DFT results

Within r2SCAN+D3(BJ), a RhSrF6(11-20) slab (#166) (3.6 Å thin film) is found to have a calculated band gap of 0.67 eV.
a W7V2(10-10) slab (#164) (3.8 Å thin film) was studied in HSE06, where its calculated band gap equals 0.00 eV.